r2SCAN+rVV10 run on polar o-phase (Pca21) HfO2 (111) film with 2 layers of metal ions and vacuum on both sides, bare slab, polar direction along c (remark: not checked against measurements; the k-mesh can miss a band edge) finished: depth of the bulk conduction band minimum below the vacuum level of the positive polar face = 1.94 eV, electron affinity (EA) based on the bulk conduction band edge, on the face with negative polarisation charge = 2.76 eV
one-shot HSE06 on r2SCAN+rVV10 orbitals and geometries run on polar o-phase (Pca21) ZrO2 (011) film with 12 layers of metal ions and vacuum on both sides, polar along c, each face carrying 3 H2O per 38 Å² cell, with 1 H⁺ fewer on the positive face and 1 more on the negative face (remark: not checked against measurements; sensitive to the arrangement of H; the k-mesh can miss a band edge) finished: depth of the bulk conduction band minimum below the vacuum level of the positive polar face = 1.70 eV, electron affinity (EA) based on the bulk conduction band edge, on the face with negative polarisation charge = 1.20 eV
HSE06 on r2SCAN+rVV10 geometries run on m-Hf0.5Zr0.5O2 (001) slab in vacuum (P21/c, 6 cation layers), Hf/Zr/Hf/Zr plane sequence, 2 substitutional NH on O sites per side per 27 Å² cell (remark: not checked against measurements; sensitive to the arrangement of H; the k-mesh can miss a band edge) finished: bulk-referenced EA on the higher-vacuum-level side of the slab = 1.46 eV, depth of the bulk conduction band minimum below vacuum on the lower-vacuum-level side = 1.02 eV